Calculated properties

Compound; System; Functional; Remark; Result
α-cristobalite SiO2(101) surface with 4.9 single silanols/nm²; etch step (*NH)SiF2(CH3) + HF(g) + NH3(g) → *NH2 + NH3(g) + SiF3(CH3)(g) (HF breaking the last Si-N back bond, with NH3 as the proton's relay), computational cell spanning 1.63 nm² in the surface plane; rev-vdW-DF2//r2SCAN+rVV10; "r2SCAN+rVV10 missed its lab check on barriers; a better way to the gas may need less; a lower path may exist; a proton is already shared or passed in the adsorbed state"; effective barrier (largest energy rise from an earlier to a later state along the pathway, including desorption) 1.28 eV
amorphous Ta2O5 with 4.7 OH per nm²; "reaction O-Hf(C5H5)(NMe2)2* + H2O → O-Hf(C5H5)(NMe2)(OH)* + HNMe2 (co-reactant's ligand exchange; following O-H* + HfCp(NMe2)3 → O-Hf(C5H5)(NMe2)2* + HNMe2; the grafted Hf is bonded to one O of the surface), 1.27 nm² cell"; RPBE//r2SCAN+rVV10; "r2SCAN+rVV10 missed its lab check on barriers; a higher saddle may lie on the way; a lower path may exist; one patch of a glass that a learned potential made; other bonds change too; the barrier may be largely the molecule's release from another site; the path ends above the lowest product, and the step's own rise may be far lower; the starting surface has a lower form"; overall reaction barrier, maximum energy rise from any state to a subsequent state, including product desorption 0.55 eV
outward diffusion of O at the Si-terminated ZrSi2(021) surface; axes c < a < b, the most weakly bound atom of an adsorbed layer of 9.8 O atoms/nm² (6 per cell), with the others left on the surface, from its most stable site 2.58 to 5.16 Å deep to that up to 2.58 Å deep; rev-vdW-DF2; not checked against measurements; "overall barrier height excluding zero-point energy 1.04 eV; ZPE correction to the activation energy -0.03 eV; preexponential factor A at 300 °C 6.5e+12 s⁻¹"
outward hopping of F atoms at the Al-terminated (001) facet of θ-CuAl2; absorbed F (up to 2.15 Å deep) to adsorbed, each in its lowest-energy site, 1.4 atoms/nm²; rev-vdW-DF2; not checked against measurements; "overall barrier height excluding zero-point energy 0.75 eV; ZPE correction to the activation energy -0.03 eV; preexponential factor A at 300 °C 9.6e+12 s⁻¹"
(100)-oriented HfF4 surface; ligand transfer F* + CH3COOH → CH3COO* + HF, which hands CH3COO to a top Hf atom (originally bonded to 6 F), simulation cell with a 1.52 nm² cross-section parallel to the surface; rev-vdW-DF2//r2SCAN+rVV10; "r2SCAN+rVV10 missed its lab check on barriers; the product has a lower form"; overall activation energy with desorption included, taken as the largest climb from any state to a later one 1.53 eV
fluorinated wurtzite ZnO(10-10), with 11.9 F per nm²; ligand transfer F* + Sn(CH3)4 → CH3* + SnF(CH3)3, which hands CH3 to a top Zn atom (originally bonded to 4 F and 1 O), 1.34 nm² cell; rev-vdW-DF2//r2SCAN+rVV10; "r2SCAN+rVV10 missed its lab check on barriers; a more strongly bound state lies off this path; the surface is metastable, as it has a lower form"; overall activation energy with desorption included, taken as the largest climb from any state to a later one 0.79 eV
fluorinated α-Al2O3(0001) with 10.2×10¹⁴ F/cm²; ligand transfer F* + AlCl2(CH3) → Cl* + AlFCl(CH3), which hands Cl to a top Al atom (originally bonded to 2 O and 2 F), simulation cell with a 1.37 nm² cross-section parallel to the surface; RPBE//r2SCAN+rVV10; "r2SCAN+rVV10 missed its lab check on barriers; a higher saddle may lie on the way; a lower path may exist; a more strongly bound state lies off this path; the starting site has a lower form"; overall activation energy with desorption included, taken as the largest climb from any state to a later one 0.70 eV
inward diffusion of F at the Rh(110) surface; 1.6 F atoms/nm², from its most stable site up to 2.15 Å deep to that 2.15 to 4.3 Å deep; r2SCAN+rVV10 on rescaled rev-vdW-DF2 geometries; "not checked against measurements; a host atom moved far off its site"; overall barrier height excluding zero-point energy 1.32 eV